| Compound | Symmetry | Method | Remark | Formation energy [eV/atom] |
|---|---|---|---|---|
| CdHgZn4S6 | P3m1 | PET-OMat-S+D3(BJ) (machine-learned potential) | - | -0.70 |
| Be2Zn3CdTe6 | P1 | SevenNet-0 (machine-learned potential) | - | -0.44 |
| Zr3CdC | Pm-3m | r²SCAN | - | -0.55 |
| NbMoS3Se | P3m1 | rVV10 | - | -0.97 |
| CsVCl6 | R-3 | LDA | - | -1.55 |
| wurtzite SiGe | P6_3mc | PET-MAD-S 1.6 (machine-learned potential) | - | 0.03 |
| Ba3Au2Cu2As4 | P-3m1 | r²SCAN | - | -0.78 |
| Ag2SiSeTe2 | Cmc2_1 | BEEF-vdW | doubtful: it includes the strain energy of another functional's geometry | -0.09 |